PmCl2F in C2/c; DFT-HSE06 (remark: 4f levels left out); calculated least direct gap 6.31 eV
orthorhombic P2SeS2 in I2_12_12_1, no spin; DFT-r2SCAN; volume 40 Å³/atom
rhombohedral InKO2 in R-3m; DFT-r2SCAN; formation energy -1.8 eV/atom
trigonal Gd2PBr2 in P-3m1; r2SCAN+rVV10; density 6.06 g/cm³; cohesive energy 5.01 eV/atom; states at Fermi level 0.31 per eV per atom
hexagonal CoTiGe in P-62m; DFT-r2SCAN; formation energy -0.6 eV/atom
Rb3RhO3 in Cmcm; DFT-r2SCAN; formation energy -1.2 eV/atom
tetragonal CuLiS in P4/nmm; DFT-r2SCAN; density 3.95 g/cm³; cohesive energy 3.62 eV/atom
hexagonal NiSc6Te2 in P-62m; DFT-r2SCAN; shear modulus 29 GPa; Young's modulus 77 GPa